Calculated properties

At the LAK on r2SCAN geometries level, an O atom (bonded to 2 In and 1 Ga at 1.87 to 2.09 Å) in amorphous indium-gallium oxide (1:2 In:Ga) (quenched, defect-free, sample ID 2) (remark: such values missed their lab check; a learned potential made the glass) shows a NQCC C_Q for ¹⁷O of 4.65 MHz.
At the HSE06 on r2SCAN geometries level, an O atom (bonded to 4 Zn; 2.97 Å from the defect) at an O vacancy (charge +2; the missing O was bonded to 3 In and 2 Zn; nearest metals In at 2.5 Å, In at 2.5 Å, Zn at 2.5 Å, In at 2.6 Å and Zn at 2.7 Å) in amorphous In-Zn oxide (In:Zn = 1:5) (remark: such values missed their lab check; a learned potential made the glass) shows a NQCC C_Q for ¹⁷O of 4.46 MHz.
At the r2SCAN+rVV10 level, Ag_2 on clean α-Al$_2$O$_3$(0001) (energetically preferred 3D or upright adsorption geometry) shows a smallest Ag-Ag separation within the cluster of 2.53 Å, a closest contact with a surface O atom of 2.50 Å, a cluster net charge from Bader analysis of -0.03 e, a cluster net spin magnetic moment from Hirshfeld analysis of 0.0 μB and an adhesion energy of the cluster to the support, without cluster relaxation energy (positive = attractive) of 1.14 eV.
At the r2SCAN level, the fcc Ir(111) / 3.5 Si atoms per nm² / fcc Ir(111) junction (listed from the bottom up, close-packed rows parallel, the two leads aligned) (remark: an idealized interface) shows a Q$_{Bader}$/A of the Si of 4.2 e/nm².
According to HSE06 on r2SCAN+rVV10 geometries, wurtzite-structure GaN with 16.7% of its cation sites occupied by Lu ((0001) film, 0% biaxial strain, Ga$_{40}$Lu$_8$N$_{48}$ SQS cell, homogeneous polarization switching via the h-BN-like structure) (remark: not checked against measurements) has a ferroelectric switching barrier of 462.5 meV per formula unit.
At the r2SCAN level, Cl_O in amorphous In-Ga-Zn-O (In:Ga:Zn = 5:1:6) (original O-site coordination: 1 Ga + 2 In at 1.82, 2.13 and 2.19 Å, respectively) (remark: a learned potential made the glass; not checked against measurements; one site in one model) shows an energy of reaction of ½Cl$_2$ with the oxygen vacancy of charge 0 to give a filled site of charge +1 (Fermi level at the bottom of the conduction band, negative if energetically favourable) of -2.44 eV and an energy of reaction of ½Cl$_2$ with the oxygen vacancy of charge +2 to give a filled site of charge +1 (Fermi level at the bottom of the conduction band, negative if energetically favourable) of -1.17 eV.
At the HSE06 + Boltzmann transport with a constant mean free path level, TaSiAs (P4/nmm) (structure optimized with r2SCAN) (remark: not checked against measurements) shows a three-axis-averaged transverse orbital Δρ/ρ(0) at Bℓ = 100 T nm (ℓ the mean free path) of 4.4 %, a three-axis-averaged transverse orbital Δρ/ρ(0) at Bℓ = 1000 T nm (ℓ the mean free path) of 110 %, an orbital magnetoresistance with field parallel to current (average of three axes, B times mean free path = 100 T nm) of 2.1 % and an orbital magnetoresistance with field parallel to current (average of three axes, B times mean free path = 1000 T nm) of 30 %.
At the harmonic transition-state theory on RPBE//rev-vdW-DF2 level, the reaction Ru(C6H6)(chd)* → Ru(cyclo[CCHCHCHCHCH])(chd)* + H* on Ru(0001) precovered with 1.3 chd per nm² (1.59 nm² cell, chd: 1,3-cyclohexadiene) (remark: the search may have missed a lower arrangement of the layer; any barrier to entering the layer is left out; may be too fast, as any rise to the separated fragments isn't counted) shows a log10(s$_r$) at 300 °C, with s$_r$ the reactive sticking coefficient without blocking by the layer of -14.9.
According to ωB97M-V/SMD//B3LYP-D4, the intermediate in the aqueous cleavage of the Si-Cl bond of Si(SiH3)3-Cl (a cluster model of silicon after a halogen's etch) by HO2⁻ (keeping its O-O bond) (3 further explicit waters, etchant at 1 mol/L, associative path; at this point: adduct) has a WBI of the Si–Cl bond to the leaving group of 0.35, a central Si atomic charge (IAO) of 0.35 e, an IAO charge on the leaving Cl of -0.65 e and a Si-O WBO (newly formed bond) of 0.41.
According to transition-state theory on rev-vdW-DF2//r2SCAN+rVV10, the reaction O-H* + SiH3(NSi2H6) → O-SiH3* + disilazane (first ligand exchange) on hydroxylated α-cristobalite SiO$_2$(101) with 4.9 single silanols per nm² (1.63 nm² simulation cell) (remark: r2SCAN+rVV10 missed its lab check on barriers) has a log10(k/s⁻¹) from the adsorbed state at 300 °C of 4.9 and a log10(k/s⁻¹) from the adsorbed state at 400 °C of 5.8.
According to B2GP-PLYP-D3(BJ)//ωB97X-D3(BJ), the gas-phase dissociative electron attachment e⁻ + InCl2(SMe) → InCl2 + SMe⁻ (remark: not checked against measurements) has a thermochemical onset at 0 K of 1.05 eV.
At the HSE06 level, HfO$_2$ in the polar orthorhombic Pca2_1 structure with Ce replacing 6.25% of the cations, the dopants filling adjacent (001) cation planes of the polar phase in turn (fully relaxed (zero stress), Hf$_{30}$Ce$_2$O$_{64}$ supercell, single ferroelectric domain, Voigt axes 1 ∥ long lattice vector and 3 ∥ P counted from fluorite) (remark: not checked against measurements) shows an elastic modulus C44 of 96 GPa, an elastic modulus C55 of 85 GPa and an elastic modulus C66 of 128 GPa.
At the r2SCAN+rVV10 level, the band of the antisymmetric Hf-O stretch of O bonded to three Hf (mixed with the antisymmetric Hf-O stretch of O bonded to two Hf; skeletal bend at Hf bonded to seven O; one mode per cell) at the reacting site before the step (O)2HfCl2* + H2O → (O)2HfCl(OH)* + HCl (earlier: HfCl4 binds at O-H and loses Cl as HCl, then the grafted group loses Cl as HCl to another O-H) on ($\bar{1}$11) facet of monoclinic HfO$_2$ hydroxylated to 2.3 terminal and 2.3 bridging OH sites per nm² (slab model with a cell area of 1.3 nm²) (remark: not checked against measurements; less sure, as it couples to atoms that were held) shows an I$_{IR}$ per cell (E ⊥ surface) of 21 km/mol.
According to ωB97M-V//ωB97X-D3(BJ), the reaction TaI$_3$⁺(g) → TaI$_2$⁺(g) + I(g) (remark: not checked against measurements; includes a large, rough spin-orbit shift) has an E$_{diss}$ at 0 K of 3.54 eV.
At the optB88-vdW//rev-vdW-DF2 level, Ta(CH$_3$)$_2$Cl adsorbed on the Al-terminated Al$_3$Ta(110) surface (remark: the same calculation in rev-vdW-DF2 missed its lab check) shows a formation energy w.r.t. Ta(s) + CH$_4$(g) + HCl(g) + H$_2$(g) of -0.13 eV.
According to HSE06-D3(BJ)//r2SCAN+rVV10, the reaction SiF4(g) → SiF3* + F* (dissociative adsorption) at the two atoms of one dimer (bare Si and bare Si) on otherwise H-covered Si(001)-2×1 (2.36 nm² cell) (remark: its k-points omit Γ, so the gap may be too wide) has a calculated band gap of the thin slab before the reaction step (surface states included) of 1.56 eV, a highest occupied level of the slab relative to the vacuum level before the reaction of -5.34 eV, an energy of the slab's lowest unoccupied state relative to the vacuum level before reaction of -3.78 eV, a calculated energy gap of the thin slab including surface states at the reaction's saddle point of 2.09 eV and a calculated final-state thin-slab band gap (products adsorbed, surface states included) of 2.39 eV.